Simulation summary

DFT-PBEsol gives neutral interstitial lithium (Li_i) in Mg4ZnO5 [R-3m] (40-atom cell) a maximum displacement of a host atom from its unrelaxed position of 0.265 Å. r2SCAN+rVV10 gives a neutral boron interstitial (B_i) in BN [P-6m2] (36-atom cell) a maximum displacement of a host atom from its unrelaxed position of 0.226 Å. DFT-PBE predicts that neutral interstitial nitrogen (N_i) in Ni2B [I4/mcm] (24-atom cell) has a maximum displacement of a host atom from its unrelaxed position of 0.357 Å. DFT-PBE predicts that a neutral oxygen interstitial (O_i) in InSi2TaO8 [I-4m2] (36-atom cell) has a maximum displacement of a host atom from its unrelaxed position of 0.476 Å. DFT-PBE gives neutral interstitial hydrogen (H_i) in TiTaRu2 [Fm-3m] (32-atom cell) a maximum displacement of a host atom from its unrelaxed position of 0.273 Å. DFT-PBEsol gives a neutral nitrogen interstitial (N_i) in NbW2CN2 [C2] (24-atom cell) a maximum displacement of a host atom from its unrelaxed position of 0.585 Å. DFT-r2SCAN gives neutral interstitial lithium (Li_i) in SiGe [P6_3mc] (32-atom cell) a maximum displacement of a host atom from its unrelaxed position of 0.060 Å. DFT-PBE gives a neutral magnesium interstitial (Mg_i) in wurtzite MgTe (36-atom cell) a maximum displacement of a host atom from its unrelaxed position of 0.077 Å. DFT-r2SCAN predicts that neutral interstitial hydrogen (H_i) in cubic Laves phase LuAl2 [Fd-3m] (24-atom cell) has a maximum displacement of a host atom from its unrelaxed position of 0.073 Å. DFT-PBEsol predicts that a neutral nitrogen interstitial (N_i) in WMo3N4 [P-6m2] (32-atom cell) has a maximum displacement of a host atom from its unrelaxed position of 0.496 Å. DFT-PBEsol gives a neutral titanium interstitial (Ti_i) in HfTi3O8 [C222] (36-atom cell) a maximum displacement of a host atom from its unrelaxed position of 0.507 Å. DFT-r2SCAN gives neutral interstitial hydrogen (H_i) in In2GaTe3 [P-3m1] (24-atom cell) a maximum displacement of a host atom from its unrelaxed position of 0.755 Å. DFT-PBEsol gives a neutral hafnium interstitial (Hf_i) in fcc Hf (27-atom cell) a maximum displacement of a host atom from its unrelaxed position of 1.233 Å. DFT-r2SCAN gives neutral interstitial copper (Cu_i) in SnGe5N8 [Pm] (28-atom cell) a maximum displacement of a host atom from its unrelaxed position of 0.647 Å. DFT-PBEsol gives neutral interstitial hydrogen (H_i) in FeSi-type CrSi (32-atom cell) a maximum displacement of a host atom from its unrelaxed position of 0.083 Å. DFT-PBE predicts that a neutral sulfur interstitial (S_i) in TlInP2S7 [C2] (33-atom cell) has a maximum displacement of a host atom from its unrelaxed position of 1.121 Å. DFT-PBE gives neutral interstitial carbon (C_i) in Mo6PtAl [Pm-3] (32-atom cell) a maximum displacement of a host atom from its unrelaxed position of 0.388 Å. DFT-PBEsol gives a neutral F interstitial in trigonal Te [P3121] (27-atom cell) a maximum displacement of a host atom from its unrelaxed position of 0.154 Å. DFT-PBE predicts that a neutral missing magnesium atom (VMg) (4-fold site) in Mg2AsI [R3m] (28-atom cell) has a maximum displacement of a host atom from its unrelaxed position of 0.340 Å. rVV10 gives neutral interstitial lithium (Li_i) in GeBi2Te4 [R3m] (28-atom cell) a maximum displacement of a host atom from its unrelaxed position of 0.194 Å. DFT-PBEsol gives a neutral O vacancy in cristobalite-type BAsO4 [I-4] (30-atom cell) a maximum displacement of a host atom from its unrelaxed position of 0.431 Å. DFT-PBEsol gives neutral interstitial copper (Cu_i) in Si [I4_1/amd] (under -0.8% of biaxial strain in the (001) plane, 32-atom cell) a maximum displacement of a host atom from its unrelaxed position of 0.073 Å. DFT-PBE predicts that neutral interstitial boron (B_i) in Nb2CO [P-6m2] (36-atom cell) has a maximum displacement of a host atom from its unrelaxed position of 0.074 Å. DFT (LDA) predicts that neutral interstitial hydrogen (H_i) in beta-Co (27-atom cell) has a maximum displacement of a host atom from its unrelaxed position of 0.038 Å. DFT-PBEsol predicts that a neutral O interstitial in ScAlN2 [R-3m] (28-atom cell) has a maximum displacement of a host atom from its unrelaxed position of 0.455 Å. DFT-PBEsol predicts that a neutral H interstitial in GeSi2N4 [Cc] (28-atom cell) has a maximum displacement of a host atom from its unrelaxed position of 0.127 Å. DFT-r2SCAN predicts that neutral interstitial oxygen (O_i) in MgCu2-type BaPd2 (24-atom cell) has a maximum displacement of a host atom from its unrelaxed position of 0.353 Å. DFT-PBEsol predicts that neutral interstitial carbon (C_i) in TiNb2Al9 [C2/m] (36-atom cell) has a maximum displacement of a host atom from its unrelaxed position of 0.099 Å. DFT-PBE gives a neutral N interstitial in Co3S4 [I41/amd] (28-atom cell) a maximum displacement of a host atom from its unrelaxed position of 0.683 Å. DFT-r2SCAN predicts that a neutral silicon interstitial (Si_i) in 6R-CaSi2 (24-atom cell) has a maximum displacement of a host atom from its unrelaxed position of 1.348 Å. DFT-PBE gives a neutral missing oxygen atom (VO) (3-fold site) in Bi2FeAlO6 [R3] (30-atom cell) a maximum displacement of a host atom from its unrelaxed position of 0.699 Å. DFT-PBE predicts that neutral interstitial hydrogen (H_i) in ScAl3C3 [P6_3/mmc] (56-atom cell) has a maximum displacement of a host atom from its unrelaxed position of 0.381 Å.